Simulation summary

Within r2SCAN on r2SCAN+rVV10 geometries, a surface Mo atom (bonded to H and 10 Mo, and to C of the adsorbate; level with the adsorbate-free surface's top heavy atom) beside intact adsorbed C2H4 on Mo(110) (clean surface) (surface concentration Γ = 0.89 nm⁻²) (remark: at best metastable, as a reacted form is lower) is found to have an initial-state Bader charge of Mo (no core hole) of 0.13 e and a q_Bader(Mo) with the core hole (hole charge included) of -0.31 e.